DFT results

* Mg0.938Cr0.062O (space group Fm-3m, cubic), statistically disordered mixed crystal: r2SCAN meta-GGA cell volume per atom 9 Å³/atom
* BaMo0.5Sn0.5(PO4)2 (space group P-1, triclinic), statistically disordered mixed crystal: r2SCAN+U cell volume per atom 14 Å³/atom
* Bi2Te0.733Se2.267 (space group R-3m), random alloy: r2SCAN+rVV10 cell volume per atom 31 Å³/atom
* CaYRh (space group I4mm): r2SCAN+rVV10 cell volume per atom 26 Å³/atom